Computed values

- oP10-CrB₄, r²SCAN meta-GGA geometry, axes labelled b, a, c from longest to shortest: DFT-HSE06 Fermi velocity averaged over the Fermi surface 5.03 ×10⁵ m/s
- Y2Ni2Ga (Immm), r2SCAN structure, axes a < b < c: DFT-r2SCAN Fermi velocity averaged over the Fermi surface 4.62 ×10⁵ m/s
- hexagonal TaSi₂, r²SCAN geometry: r2SCAN + spin-orbit coupling Fermi velocity averaged over the Fermi surface 5.30 ×10⁵ m/s
- Lu₃Ni₆Si₂ (Im3̄m, no. 229), r²SCAN geometry: r2SCAN + spin-orbit coupling Fermi velocity averaged over the Fermi surface 2.26 ×10⁵ m/s
- η-MgZn₂ (P6₃/mmc, no. 194), r²SCAN geometry: LAK Fermi velocity averaged over the Fermi surface 9.09 ×10⁵ m/s
- Sc3Cu4Ge4 (Immm), r2SCAN structure, axes a < b < c: DFT-r2SCAN Fermi velocity averaged over the Fermi surface 5.96 ×10⁵ m/s
- YNiC₂ (Amm2, no. 38), crystal structure from r²SCAN, cell edges a, b, c in order of increasing length: DFT-r2SCAN (remark: the lattice has imaginary phonons at 295 K in one or more functionals) Fermi velocity averaged over the Fermi surface 4.43 ×10⁵ m/s
- L12 ZrPt3 (Pm-3m), r2SCAN structure: DFT-r2SCAN Fermi velocity averaged over the Fermi surface 6.93 ×10⁵ m/s
- LaPd (Cmcm, no. 63), r2SCAN-relaxed structure, a < c < b: DFT-HSE06 Fermi velocity averaged over the Fermi surface 6.69 ×10⁵ m/s
- LaPtIn (P6̄2m, no. 189), r²SCAN geometry: DFT-r2SCAN Fermi velocity averaged over the Fermi surface 4.09 ×10⁵ m/s
- LaAuGe (P6₃mc, no. 186), r²SCAN geometry: DFT-r2SCAN Fermi velocity averaged over the Fermi surface 4.19 ×10⁵ m/s
- Sc₃Rh₅B₂ (P4/mbm, no. 127), r²SCAN geometry: DFT-HSE06 Fermi velocity averaged over the Fermi surface 5.41 ×10⁵ m/s
- Sc₂MgGa₂ (P4/mbm, no. 127), r²SCAN geometry: LAK Fermi velocity averaged over the Fermi surface 4.15 ×10⁵ m/s
- Zr₅NiSb₃ (P6₃/mcm, no. 193), r²SCAN geometry: r2SCAN + spin-orbit coupling Fermi velocity averaged over the Fermi surface 3.56 ×10⁵ m/s
- LaCoAl4 (Pmma), r2SCAN structure, axes b < c < a: r2SCAN + spin-orbit coupling Fermi velocity averaged over the Fermi surface 3.75 ×10⁵ m/s
- ZrIn3 (I4/mmm), r2SCAN structure: DFT-r2SCAN Fermi velocity averaged over the Fermi surface 7.71 ×10⁵ m/s